Calculated properties

DFT-r2SCAN predicts that Ca<sub>3</sub>ZrO<sub>5</sub> (Pnma) has a V/N of 14.6 Å³ per atom.
r²SCAN+rVV10 predicts that K<sub>2</sub>SnI<sub>6</sub> (I4/m) has an incompressibility of 15 GPa.
r²SCAN+rVV10 gives Ti<sub>2</sub>AsF (I4/mmm) a magnetic moment of 0.00 μB/atom.
DFT-r2SCAN gives LaCoB<sub>4</sub> (Pbam) (remark: the magnetic order is undecided) a largest atomic magnetic moment of 1.17 μ_B, a μ<sub>0M</sub> of 0.19 T, a magnitude of the spin polarization at the Fermi level of 63 % and a ferromagnetic stabilization energy relative to the lowest competing magnetic order of 0.0 meV per magnetic atom.
DFT-r2SCAN gives the (2-1-16) surface plane of NiAl<sub>2</sub>GeO<sub>6</sub> (R3) a surface energy per unit area of 1.85 J m⁻².
DFT-r2SCAN gives the (210) surface plane of sodium cobalt oxide (Pna2<sub>1</sub>) (remark: may be polar) a surface energy per unit area of 0.68 J m⁻².
r²SCAN+U predicts that Cu<sub>5</sub>CoSc<sub>6</sub>O<sub>13</sub> (Amm2) has a ρ<sub>calc</sub> of 4.56 g/cm³ and an E<sub>compound</sub> − E<sub>competing</sub> phases of 39 meV per atom.
the RPA on formation and cohesion (on r²SCAN's orbitals) predicts that chalcopyrite BeCN2 (I-42d) has a RPA formation energy of -0.45 eV/atom and a RPA cohesive energy of 5.41 eV/atom.
r²SCAN+rVV10 predicts that Y4CN2 (P4122) has a V/N of 17.9 Å³ per atom.
r²SCAN+rVV10 gives CrMnAsF (P21/m) a magnetic moment of 0.59 μB/atom.
DFT-r2SCAN gives V<sub>11</sub>Mn<sub>8</sub>Al<sub>5</sub> (P4/nmm) a shear elastic modulus of 78 GPa and an E-modulus of 188 GPa.
DFT-r2SCAN predicts that ScIn4N5 (Cmc21) has an E<sub>compound</sub> − E<sub>competing</sub> phases of 63 meV per atom.